Formula; Space group; System; Functional; Remark; Result
GaNiSn; F-43m, no. 216; neutral v_Ni center, Ni-rich regime; DFT-r2SCAN; -; defect formation energy 0.9 eV
Er2V2O7; Fd-3m; -; DFT-r2SCAN; -; B0 219 GPa
K2Hg7; P-3m1; -; r2SCAN+rVV10; -; magnetic moment per atom 0.0 μB/atom
Ag6GeO8S; I41/amd, no. 141; -; DFT-HSE06; -; computed energy band gap 0.9 eV
Bi8Ga16S31W; P1, no. 1; -; r2SCANh; -; "maximum local moment m_max 2.20 Bohr magnetons; saturation magnetic polarisation Js 0.03 T"
BNi4Th; P6/mmm, no. 191; (11-22)-oriented surface, spin-paired calculation; DFT-r2SCAN; -; electron work function 3.8 eV
Ca2DyO6Ru; C2/m, no. 12; (111)-oriented surface; band alignment (HSE06, as a correction to r2SCAN+rVV10); about 0.4 eV less on a face of like energy; minimum band offset relative to InP (HSE06) 0.30 eV
GaNdTe2; Cmcm, no. 63; -; r2SCAN+rVV10; 4f moments left out; magnetic moment per atom 0.0 μB/atom
AgInSe3Zn; C2221, no. 20; (130)-oriented surface; r2SCAN+rVV10; -; surface energy σ 0.5 J m⁻²
Sc7Rh2Te2; Imm2; -; r2SCAN+rVV10; -; mean atomic volume 22 Å^3/atom
BaN2Ti; Cmce, no. 64; -; DFT-HSE06; -; computed energy band gap 2.3 eV
As2Bi4S3; P-3m1, no. 164; start: r²SCAN; GW (G₀W₀@r2SCAN); -; computed energy band gap 0.9 eV